We ran DFT-r2SCAN on CsCl-type AuZn and found that its rms displacement along one axis at 298 K (Au) is 0.144 Å and its rms displacement along one axis at 298 K (Zn) is 0.142 Å.